Q: What does DFT (LDA) give for Be3RuTi4 [Im-3m] (remark: doubtful: it includes the strain energy of another functional's geometry)?
A: The energy of mixing from BeTi and RuTi in the Pm-3m structure is 46.37 meV/atom.